Computed values

| formula | symmetry | case | theory | low-frequency dielectric constant |
|---|---|---|---|---|
| NaCP | No. 9 | - | DFT-r2SCAN | 7.4 |
| CaSr₃S₄ | No. 123 | (100) biaxial strain, ε = +1.5% | r2SCAN+D3(BJ)-ATM | 11.6 |